First-principles data

* Mn4SiO7 [P63]: r2SCAN+U shifted to the HSE06 gap theoretical absorption onset relative to the band gap 0.02 eV, direct absorption onset at α = 10 μm⁻¹ 2.45 eV, direct absorption coefficient at 589 nm 0.00 per μm, ideal solar conversion efficiency of a 0.5 micron thick PV cell without phonon-assisted absorption 13.4 %
* monoclinic O$_{12}$P$_{4}$Sb [P2$_{1}$, monoclinic]: r2SCAN shifted to the HSE06 gap theoretical absorption onset relative to the band gap 0.07 eV, direct absorption onset at α = 10 μm⁻¹ 1.33 eV, direct absorption coefficient at 589 nm 0.00 per μm, ideal solar conversion efficiency of a 0.5 micron thick PV cell without phonon-assisted absorption 18.3 %
* tetragonal Ba$_{2}$MoO$_{6}$Y [I4/mmm, tetragonal]: r2SCAN+U shifted to the HSE06 gap theoretical absorption onset relative to the band gap 1.67 eV, direct absorption onset at α = 10 μm⁻¹ 3.17 eV, direct absorption coefficient at 589 nm 0.070 per μm, ideal solar conversion efficiency of a 0.5 micron thick PV cell without phonon-assisted absorption 4.2 %
* tetragonal As$_{5}$BrSr$_{8}$ [I-4, tetragonal]: r2SCAN+rVV10 shifted to the HSE06 gap theoretical absorption onset relative to the band gap 0.13 eV, direct absorption onset at α = 10 μm⁻¹ 2.40 eV, direct absorption coefficient at 589 nm 2.1 per μm, ideal solar conversion efficiency of a 0.5 micron thick PV cell without phonon-assisted absorption 21.5 %
* K3MnZr2Te6 [C2/m]: r2SCAN+rVV10 shifted to the HSE06 gap theoretical absorption onset relative to the band gap 0.10 eV, direct absorption onset at α = 10 μm⁻¹ 1.25 eV, direct absorption coefficient at 589 nm 18 per μm, ideal solar conversion efficiency of a 0.5 micron thick PV cell without phonon-assisted absorption 20.1 %
* Rb2Se2S [Cmc21]: r2SCAN+rVV10 shifted to the HSE06 gap theoretical absorption onset relative to the band gap 0.27 eV, direct absorption onset at α = 10 μm⁻¹ 2.68 eV, direct absorption coefficient at 589 nm 0.75 per μm, ideal solar conversion efficiency of a 0.5 micron thick PV cell without phonon-assisted absorption 16.9 %
* RbKMnO4 (rubidium potassium manganese oxide) [Pnma]: r2SCAN+U shifted to the HSE06 gap theoretical absorption onset relative to the band gap 0.12 eV, direct absorption onset at α = 10 μm⁻¹ 3.72 eV, direct absorption coefficient at 589 nm 2.7 per μm, ideal solar conversion efficiency of a 0.5 micron thick PV cell without phonon-assisted absorption 11.9 %
* Na3AgSn2O6 [C2/m]: r2SCAN shifted to the HSE06 gap theoretical absorption onset relative to the band gap 1.22 eV, direct absorption onset at α = 10 μm⁻¹ 4.62 eV, direct absorption coefficient at 589 nm 0.00 per μm, ideal solar conversion efficiency of a 0.5 micron thick PV cell without phonon-assisted absorption 3.3 %